Computed values

Calculations on an ordered monolayer of the amine C18H39N (R-NH2 → RNH2*, R = octadecyl) on bare WC(0001), ending in W (4.55 molecules/nm², 1 per cell) with optB88-vdW on rev-vdW-DF2 geometries (remark: this kind of calculation missed its lab check; such changes were mostly too negative; noisy by about 0.05 eV) yield a Φ_coated − Φ_uncoated of -2.82 eV.